crystal & symmetry & system & theory & remark & mean phonon thermal conductivity at 600 K from Boltzmann transport with the HSE06 hybrid functional [W m-1 K-1] & HSE06-BTE phonon thermal conductivity at 600 K, minimised over all directions [W m-1 K-1] & HSE06 Boltzmann-transport lattice thermal conductivity anisotropy (highest/lowest direction) at 600 K \\
\hline
Ca(VO)2(PO4)2 & Fdd2 & temperature: 600 & Boltzmann equation in the hybrid HSE06 & without scattering by spins & 2.09 & 1.83 & 1.39 \\